Computed values

crystal; case; functional; remark; result
monoclinic HfO2; substitutional F on the O site adjacent to substitutional F on the O site, charge 0, on the O site with 3 Hf at 2.04 to 2.14 Å; DFT (r2SCAN); -; "Bader atomic charge at a single O site (distance to defect centre: 3.0 Å) -1.28 e; O QTAIM charge (single atom, 3.2 Å from the defect centre, lower-valued of 2 site types there) -1.36 e; partial charge q from Bader analysis of one O atom 3.2 Å away from the defect center, the higher in signed value of 2 types there -1.29 e; Bader atomic charge at a single Hf site (distance to defect centre: 3.7 Å) 2.18 e; Bader atomic charge at a single O site (distance to defect centre: 3.8 Å) -1.29 e; Bader atomic charge at a single O site (distance to defect centre: 3.9 Å) -1.28 e"
dried amorphous SiO2 surface with strained, exposed Si and a free OH density of 1.4 nm⁻²; "surface O atom (bonded to Si, and to C of the adsorbate; 0.1 Å above the adsorbate-free surface's top heavy atom) beside reacted CO2 (inserted into a surface Si-O bond), coverage 0.69 per nm²"; r2SCAN on r2SCAN+rVV10 geometries; "one small patch, and a learned potential made the glass; the surface is metastable, as it has a lower form; other products may be lower"; "initial-state Bader charge of O (no core hole) -1.37 e; q_Bader(O) with the core hole (hole charge included) -0.77 e"